DFT results

Q: What does r²SCAN give for RbMg2AsSe (I-4m2) (-1.5% biaxial strain in the (001) plane)?
A: The volume is 31.3 Å³ per atom.